Calculated properties

1. YbSi, film with its surfaces parallel to the (001) planes, ~8 Å thick, outermost Si replaced by C: PBEsol mean distance to the nearest neighbour 2.284 Å, height between the outermost atoms 6.097 Å, distance from a replaced site to the nearest atom of the rest of the film 1.838 Å
2. HfSSe (#156), 2D sheet, 3L: PBE0@PBE (remark: doubtful: the k-mesh, or the interpolation on it, may be too coarse) ionization energy 6.44 eV